Computed values

Within DFT (LDA), polar o-HfO2 co-doped on the cation sublattice with Sr (6.25%) and W (6.25%) (stress-free, one quasi-random Hf28Sr2W2O64 cell, uniform polarization reversal with oxygen crossing the cation planes, through Pbcm) (remark: the same calculation in r2SCAN+rVV10 missed its lab check; real films switch at far lower fields) is found to have an intrinsic coercive field for forward switching, from the steepest slope of the energy path of 18.4 MV/cm and an intrinsic coercive field from max. dE/dP along the path, backward switching of 18.5 MV/cm.
polar o-HfO2 co-doped on the cation sublattice with Y (12.5%) and W (6.25%) (stress-free, one quasi-random Hf26Y4W2O64 cell, uniform polarization reversal with oxygen crossing the cation planes, through Pbcm) was studied in DFT-PBEsol (remark: the same calculation in r2SCAN+rVV10 missed its lab check; real films switch at far lower fields), where its intrinsic coercive field for forward switching, from the steepest slope of the energy path equals 21.8 MV/cm and its intrinsic coercive field from max. dE/dP along the path, backward switching equals 22.9 MV/cm.
Within DFT-r2SCAN, wurtzite AlN with In on 8.33% of the cation sites and La on 8.33% of the cation sites (stress-free, one quasi-random Al40In4La4N48 cell, uniform polarization reversal through the layered hexagonal structure) (remark: the same calculation in r2SCAN+rVV10 missed its lab check; real films switch at far lower fields) is found to have an intrinsic coercive field for forward switching, from the steepest slope of the energy path of 34.8 MV/cm and an intrinsic coercive field from max. dE/dP along the path, backward switching of 33.9 MV/cm.
Within DFT-r2SCAN, Pca2₁ Hf0.5Zr0.5O2 with 6.25% Eu on cation sites, compensated by vacancies on 1.56% of O sites (stress-free, one quasi-random Hf15Zr15Eu2O63 cell, uniform polarization reversal with oxygen crossing the cation planes, through Pbcm) (remark: the same calculation in r2SCAN+rVV10 missed its lab check; real films switch at far lower fields) is found to have an intrinsic coercive field for forward switching, from the steepest slope of the energy path of 17.7 MV/cm and an intrinsic coercive field from max. dE/dP along the path, backward switching of 16.8 MV/cm.
Within DFT (LDA), Pca2₁ ZrO2 with 3.12% Zn on cation sites, compensated by vacancies on 1.56% of O sites ((111) film at 0% biaxial strain, one quasi-random Zr31ZnO63 cell, uniform polarization reversal with the polar and spacer layers swapping roles) (remark: the same calculation in r2SCAN+rVV10 missed its lab check; real films switch at far lower fields) is found to have an intrinsic coercive field for forward switching, from the steepest slope of the energy path of 8.4 MV/cm and an intrinsic coercive field from max. dE/dP along the path, backward switching of 6.6 MV/cm.
Within r2SCAN+rVV10, Pca2₁ Hf0.25Zr0.75O2 with 6.25% Y on cation sites, compensated by vacancies on 1.56% of O sites (stress-free, one quasi-random Zr23Hf7Y2O63 cell, uniform polarization reversal through the tetragonal structure) (remark: this method missed its lab check; real films switch at far lower fields) is found to have an intrinsic coercive field for forward switching, from the steepest slope of the energy path of 8.9 MV/cm and an intrinsic coercive field from max. dE/dP along the path, backward switching of 6.9 MV/cm.
Within DFT-PBEsol, polar orthorhombic (Pca21) ZrO2 with N on 3.12% of the anion sites and compensating vacancies on 1.56% of the O sites ((001) film at 0% biaxial strain, Zr32O61N2 cell, uniform polarization reversal with oxygen crossing the cation planes, through Pbcm) (remark: the same calculation in r2SCAN+rVV10 missed its lab check; real films switch at far lower fields) is found to have an intrinsic coercive field for forward switching, from the steepest slope of the energy path of 16.2 MV/cm and an intrinsic coercive field from max. dE/dP along the path, backward switching of 15.5 MV/cm.
polar orthorhombic (Pca21) ZrO2 with Mg on 6.25% of the cation sites and compensating vacancies on 3.12% of the O sites ((111) film at 0% biaxial strain, one quasi-random Zr30Mg2O62 cell, uniform polarization reversal through the tetragonal structure) was studied in r2SCAN+rVV10 (remark: this method missed its lab check; the tetragonal structure is distorted; real films switch at far lower fields), where its intrinsic coercive field for forward switching, from the steepest slope of the energy path equals 6.2 MV/cm and its intrinsic coercive field from max. dE/dP along the path, backward switching equals 4.9 MV/cm.
polar o-ZrO2 co-doped on the cation sublattice with Si (3.12%) and Ce (3.12%) (stress-free, one quasi-random Zr30SiCeO64 cell, uniform polarization reversal through the tetragonal structure) was studied in DFT-PBEsol (remark: the same calculation in r2SCAN+rVV10 missed its lab check; probably an upper bound; real films switch at far lower fields), where its intrinsic coercive field for forward switching, from the steepest slope of the energy path equals 6.1 MV/cm and its intrinsic coercive field from max. dE/dP along the path, backward switching equals 8.4 MV/cm.
non-centrosymmetric orthorhombic Pca21 ZrO2 co-substituted with N on 3.12% of the anion positions and H on 3.12% of the anion positions (stress-free, Zr32O60N2H2 cell, uniform polarization reversal through the tetragonal structure) was studied in DFT-PBEsol (remark: the same calculation in r2SCAN+rVV10 missed its lab check; real films switch at far lower fields), where its intrinsic coercive field for forward switching, from the steepest slope of the energy path equals 9.6 MV/cm and its intrinsic coercive field from max. dE/dP along the path, backward switching equals 9.6 MV/cm.
Within DFT-r2SCAN, polar orthorhombic (Pca21) ZrO2 with uncompensated vacancies on 1.56% of the O sites ((001) film at -2% biaxial strain, Zr32O63 cell, uniform polarization reversal through the tetragonal structure) (remark: the same calculation in r2SCAN+rVV10 missed its lab check; real films switch at far lower fields) is found to have an intrinsic coercive field for forward switching, from the steepest slope of the energy path of 11.1 MV/cm and an intrinsic coercive field from max. dE/dP along the path, backward switching of 11.1 MV/cm.
polar orthorhombic (Pca21) HfO2 with Ti on 12.5% of the cation sites ((111) film at +2% biaxial strain, one quasi-random Hf28Ti4O64 cell, uniform polarization reversal with oxygen crossing the cation planes, through Pbcm) was studied in DFT-PBEsol (remark: the same calculation in r2SCAN+rVV10 missed its lab check; real films switch at far lower fields), where its intrinsic coercive field for forward switching, from the steepest slope of the energy path equals 15.3 MV/cm and its intrinsic coercive field from max. dE/dP along the path, backward switching equals 16.6 MV/cm.
Pca2₁ HfO2 with 3.12% Be on cation sites, compensated by vacancies on 1.56% of O sites ((111) film at 0% biaxial strain, one quasi-random Hf31BeO63 cell, uniform polarization reversal through the tetragonal structure) was studied in DFT-r2SCAN (remark: the same calculation in r2SCAN+rVV10 missed its lab check; the tetragonal structure is distorted; real films switch at far lower fields), where its intrinsic coercive field for forward switching, from the steepest slope of the energy path equals 15.2 MV/cm and its intrinsic coercive field from max. dE/dP along the path, backward switching equals 13.5 MV/cm.
wurtzite-structure AlN containing 16.7 at.% calcium and 16.7 at.% titanium relative to total cations ((0001) film at -3% biaxial strain, one quasi-random Al32Ca8Ti8N48 cell, uniform polarization reversal through the layered hexagonal structure) was studied in DFT-r2SCAN (remark: the same calculation in r2SCAN+rVV10 missed its lab check; real films switch at far lower fields), where its intrinsic coercive field for forward switching, from the steepest slope of the energy path equals 53.3 MV/cm and its intrinsic coercive field from max. dE/dP along the path, backward switching equals 54.8 MV/cm.
Pca2₁ HfO2 with 6.25% Sc on cation sites, compensated by vacancies on 1.56% of O sites ((111) film at -3% biaxial strain, one quasi-random Hf30Sc2O63 cell, uniform polarization reversal with the polar and spacer layers swapping roles) was studied in DFT (LDA) (remark: the same calculation in r2SCAN+rVV10 missed its lab check; real films switch at far lower fields), where its intrinsic coercive field for forward switching, from the steepest slope of the energy path equals 13.3 MV/cm and its intrinsic coercive field from max. dE/dP along the path, backward switching equals 10.1 MV/cm.
Within DFT (LDA), polar o-HfO2 co-doped on the cation sublattice with La (6.25%) and Nb (6.25%) ((001) film at -2% biaxial strain, one quasi-random Hf28La2Nb2O64 cell, uniform polarization reversal with oxygen crossing the cation planes, through Pbcm) (remark: the same calculation in r2SCAN+rVV10 missed its lab check; real films switch at far lower fields) is found to have an intrinsic coercive field for forward switching, from the steepest slope of the energy path of 18.9 MV/cm and an intrinsic coercive field from max. dE/dP along the path, backward switching of 17.3 MV/cm.